formula  space group  functional  calculated E_g (direct) [eV]
Rb2LiAlF6  No. 146  HSE  8.48